Computed values

- HfPd in Cmcm, No. 63: DFT-r2SCAN mean imaginary relative permittivity ε″ due to interband transitions in the 800–2500 nm range 43.5, ⟨σ_abs⟩/V over the 700–1350 nm band for a small sphere in H₂O 4.7 μm² per μm³, ⟨σ_abs⟩/V over the 400–700 nm band for a small sphere in H₂O 19.2 μm² per μm³
- Nb5Cu4Si4(321) slab in I4/m, No. 87: DFT-r2SCAN surface formation energy 2.33 J/m²
- Mo2Te3Se in P3m1, No. 156: HSE06+D3 computed minimum direct energy gap 1.40 eV, theoretical density 8.29 g cm⁻³, energy above the convex hull of competing phases 19 meV/atom
- Ni8AlSi2 in Immm, No. 71: DFT-r2SCAN theoretical density 7.58 g cm⁻³, energy above the convex hull of competing phases 35 meV/atom, cohesive energy of the solid 4.98 eV per atom, density of states at the Fermi level 0.46 per eV per atom
- Mg3ZnSe4(010) slab in Pmn2_1, No. 31: DFT-r2SCAN surface formation energy 0.43 J/m²
- Y4Bi3Te in I4/mmm, wavelength: 555, thickness: 200: DFT-PBEsol b* 0.0, chroma 1, fraction of incident solar radiation absorbed by a flat surface 58 %, T_vis (daylight, 200 nm thick film) 0.00 %, bandwidth of hyperbolic dispersion 0.00 eV, polarised reflectance contrast ΔR at 555 nm 1 points
- Sb3AsTe6(001) slab in P2_1/m, No. 11: r²SCAN+rVV10 surface formation energy 0.23 J/m²
- Ba4In2Te2Se5 in P4/mbm, No. 127: r²SCAN+rVV10 net spin moment 0.00 μB per atom